CsRbAl2F8 [R-3, rhombohedral] was studied in r2SCAN, where its volume per atom equals 19.3 A^3/atom.
VSe2 [C2/m, monoclinic] was studied in r2SCAN+rVV10, where its ΔH_f equals -0.84 eV/atom.
Mn2FeIr9 [P4/mmm, tetragonal] was studied in r2SCAN, where its manganese 3d occupation number per atom equals 5.6, its centre of gravity of the occupied Mn 3d states with respect to the Fermi energy equals -2.91 eV, its iron 3d occupation number per atom equals 6.5, its centre of gravity of the occupied Fe 3d states with respect to the Fermi energy equals -3.54 eV, its iridium 5d occupation number per atom equals 7.9 and its centre of gravity of the occupied Ir 5d states with respect to the Fermi energy equals -3.53 eV.
Within r2SCAN+U, Na2UTaO6 [P4mm] is found to have an abs(C_Q) for Ta of 1655 MHz and a max. NQR freq. (Ta) of 355 MHz.
CsKHg2Sb2 [P-3m1, trigonal] was studied in r2SCAN+rVV10, where its ΔH_f equals -0.47 eV/atom.
Y4GeTe3 [I4/mmm, tetragonal] was studied in r2SCAN+rVV10, where its avg. Bader vol. (Y) equals 17.0 Å^3, its avg. Bader vol. (Ge) equals 37.6 Å^3 and its avg. Bader vol. (Te) equals 40.0 Å^3.
HfMoSb4 [Cm, monoclinic] was studied in r2SCAN, where its ΔH_f equals -0.24 eV/atom.
C13H10Cl2N2PtS [P-1] was studied in r2SCAN+rVV10, where its hole mass m_h at 18 degrees from [1−10] equals 3.3 m0 and its m* of holes at 8° from the c-axis equals 16 m0.